We ran r2SCAN on Sc2NTe (R-3m) and found that its states at the Fermi level per eV per atom of its element (Sc 3d) is 1.04, its states at the Fermi level per eV per atom of its element (N 2p) is 0.078, its states at the Fermi level per eV per atom of its element (Te 5s) is 0.011 and its states at the Fermi level per eV per atom of its element (Te 5p) is 0.21. We ran r2SCAN on Y3Rh9B2As (P-3m1) and found that its states at the Fermi level per eV per atom of its element (Y 4d) is 0.035, its states at the Fermi level per eV per atom of its element (Rh 4d) is 0.92, its states at the Fermi level per eV per atom of its element (B 2p) is 0.015, its states at the Fermi level per eV per atom of its element (As 4s) is 0.001 and its states at the Fermi level per eV per atom of its element (As 4p) is 0.014.